DFT results

Zn(C7H6N2)(H2O)5²⁺ (aq) (octahedral, singlet, ligand bound by 1 ring N, protonated at ring N; ligand, in any protonation state: benzimidazole) was studied in B3LYP-D4/C-PCM with no outer waters, where its d(Zn–N_ring) equals 2.053 Å, its shortest Zn–O(aqua) bond length equals 2.156 Å and its maximum Zn–O distance to coordinated water equals 2.167 Å.